DFT results

HZO (HfZrO4) (I4_1/a, tetragonal), biaxially strained by +1% in the (001) plane by PET-OMat-S (machine-learned potential) → volume per atom 11.6 Å³ per atom
KLaSn2O6 (P4/mmm, tetragonal) by DFT (PBE) → elastic stiffness c33 271.4 GPa, elastic stiffness c44 74.78 GPa, Poisson's ratio (Voigt–Reuss–Hill average) 0.256, longitudinal wave velocity of the polycrystalline aggregate 6.404 km s⁻¹, transverse elastic wave velocity in the polycrystal 3.668 km s⁻¹, Debye temperature derived from elastic moduli 504.8 K
NaPt4Sb2 (R-3m) by DFT (r2SCAN) → a 4.466 angstrom, c-axis length 24.29 angstrom, mass per unit volume 12.43 g/cm³, nearest-neighbor distance averaged over all atoms 2.703 angstrom
VNbO4 (I41md), no spin by DFT (PBE) → near-Fermi-level density of states (DOS, window half-width ≈ 0.4 eV) 0.655 states/eV per atom
Rb2NiTe2 (Immm, orthorhombic), +3% [100]/[010] shear strain by HSEsol → calculated energy band gap 1.29 eV
Tl3Ga3Se5Te (Cm, monoclinic) by PBE+D3(BJ) → mass per unit volume 6.541 g/cm³, nearest-neighbor distance averaged over all atoms 2.531 angstrom, a 20.05 angstrom, unit cell dimension b 3.992 angstrom, c-axis length 9.423 angstrom, lattice angle β of the conventional cell 115.1 deg
TiSn2S3Se3, two-dimensional structure by HSEsol → calculated minimum direct band gap 1.312 eV
PdNi3 (Fm-3m, cubic) by DFT (PBE) (remark: doubtful: it includes the strain energy of another functional's geometry) → ΔHf 0.14 eV/atom
In3AlBi4 (P3m1, trigonal) by DFT (PBEsol) → lowest optical-branch frequency at the BZ center (negative for an imaginary mode) 18.11 cm⁻¹
CdHgBe3Se5 (Imm2, orthorhombic) by PW91 → calculated minimum direct band gap 1.172 eV
Cr3Re7 (P3m1, trigonal) by MACE-MPA-0 (machine-learned potential) → volume per atom 14.3 Å³ per atom
Mg2Zn3O5 (Imm2, orthorhombic) by DFT (r2SCAN) → ΔHf -2.15 eV/atom
AgAu (R-3m, rhombohedral) by DFT (PBE) → near-Fermi-level density of states (DOS, window half-width ≈ 0.2 eV) 0.266 states/eV per atom, average Fermi velocity 13.55 10⁵ m/s
SnGe6SeTe6 (Cm, monoclinic) by PET-OMat-S (machine-learned potential) → Hill-averaged shear modulus GH 18.31 GPa, VRH-averaged elastic modulus E 45.67 GPa, Poisson's ratio (Voigt–Reuss–Hill average) 0.247, longitudinal wave velocity of the polycrystalline aggregate 3.062 km s⁻¹, transverse elastic wave velocity in the polycrystal 1.774 km s⁻¹, Debye temperature derived from elastic moduli 191.8 K
TiTlAlAs2 (P-4m2, tetragonal) by DFT (PBEsol) → volume per atom 24.6 Å³ per atom
Ta3Nb2N5 (Amm2) by DFT (r2SCAN) → volume per atom 10.8 Å³ per atom